crystal; space group; case; theory; remark; surface energy γ [J/m²]
Pb4GeTe5; R-3m; (11-20) surface, 8.9 Å film; rSCAN; doubtful: it includes the strain energy of another functional's geometry; 0.23